DFT results

formula, space group, system, theory, result
trigonal W4S3Se5, "P3m1, #156", -, GFN1-xTB (tight binding), calculated widest band gap in the vicinity of the Fermi level 1.357 eV; calculated highest occupied to lowest unoccupied eigenvalue gap 1.357 eV
3R-TaS2, R3m, "sheet, 1 layer", r2SCAN, DOS within ~0.2 eV of EF 0.724 states/eV per atom